Sn₂HgCa₄ (space group R3̄m) by PET-OMat-S (machine-learned potential) => volume 31.8 Å³ per atom
SnSeTe (space group C2/m), -1% biaxial strain in the (100) plane by DFT-PBEsol => volume 27.3 Å³ per atom
Ni₅Fe₄ (space group I4/m) by DFT-PBEsol => volume 10.8 Å³ per atom
Ti3Mo4 (space group I4/mmm) by DFT-PBEsol => volume 15.3 Å³ per atom
ZrNiO₃ (space group R3̄) by SevenNet-0 (machine-learned potential) => volume 11.8 Å³ per atom
TiRh4ZnCdAl (space group P4mm), +3% uniaxial strain along [001] by DFT-r2SCAN => volume 14.4 Å³ per atom
CuAu-ordered GaInSb₂ by SevenNet-l3i5 (machine-learned potential) => volume 33.1 Å³ per atom
Al₆PtCoRh₄ (space group P4/mmm) by PET-OMat-S (machine-learned potential) => volume 13.4 Å³ per atom